Compound, Functional, Result
"CH3CH(CH3)N on the Al/Cu-terminated η2-CuAl(001) surface, with a the longest and b the shortest cell axis", rev-vdW-DF2, shortest bond from adsorbate N to surface Al 1.89 Å; shortest bond from adsorbate N to surface Cu 2.22 Å; C-C bond length within the adsorbate 1.53 Å; C-N bond length within the adsorbate 1.49 Å
"CH3CH(CH3)N on θ-CuAl2(101), Al/Cu termination", rev-vdW-DF2, shortest bond from adsorbate N to surface Al 1.88 Å; shortest bond from adsorbate N to surface Cu 2.07 Å; C-C bond length within the adsorbate 1.53 Å; C-N bond length within the adsorbate 1.48 Å
NH adsorbed on the (100) facet of NiAl with Al as the terminating layer, rev-vdW-DF2, shortest bond from adsorbate N to surface Al 1.92 Å; N-H bond length within the adsorbate 1.03 Å